HSi3 in P-3m1, freestanding sheet, 2 layers thick | HSE06@PBE | E_vac − E_VBM: 4.96 eV